First-principles data

hydroxylated m-ZrO2(001) slab with 7.5 bridge-bonded OH per nm² of surface, Zr atom (in C9H24N3Zr; bonded to 3 N, and to 3 O of the surface) of the adsorbed product of the step O-H* + Zr(NEtMe)4 → O-Zr(NEtMe)3* + HNEtMe, coverage 0.93 × 10¹⁴ cm⁻²; HSE06 ΔSCF on r2SCAN+rVV10 geometries (remark: not checked against measurements; the product may have lower forms; less sure for a transition metal in a compound); core-level Zr 3d5/2 binding-energy shift (relative to Zr bonded to 4 N in gaseous Zr(NEtMe)4): 0.54 eV